Computed values

- Li2TiTeO6 in R3: r²SCAN cell volume per atom 11 Å³/atom